DFT results

PET-OMAD-S (machine-learned potential) run on Al4BSb5 (Imm2) (remark: without LO-TO splitting) finished: highest optical phonon frequency at Γ = 521 cm^-1
SevenNet-l3i5 (machine-learned potential) run on HfNbF6 (Fm-3m) finished: lowest zone-centre optic mode frequency (negative when imaginary) = 35.44 cm^-1
HSE06 run on Lu2AsBi (R-3m), +2.4% biaxial strain in the (0001) plane, other dimensions held finished: computed E_gap = 0.00 eV
PBEsol run on CaMgGe (F-43m) (remark: doubtful) finished: ε(0) = 17.4